Simulation summary

Q: What does r2SCAN give for a Ga atom (bonded to 5 O at 1.88 to 2.07 Å) in amorphous In-Ga-O with In:Ga = 1:1 (sample 1, generated by quenching, no defect introduced) (remark: such values missed their lab check; a learned potential made the glass)?
A: The ⁷¹Ga NMR quadrupolar coupling parameter C_Q is 16.0 MHz and the ηQ is 0.41.

Task: estimate the r2SCAN result for tetragonal (P42/nmc) ZrO2 co-doped with Gd on 12.5% and Si on 6.25% of the cation sites, with compensating vacancies on 3.12% of the O sites (fully relaxed, single Zr26Gd4Si2O62 SQS) (remark: not checked against measurements; the tetragonal cell is distorted, and is tetragonal only on average).
Answer: shortest edge length of the pseudo-cubic unit cell 5.115 Å, intermediate axis length of the pseudocubic unit cell 5.170 Å and longest pseudocubic axis 5.171 Å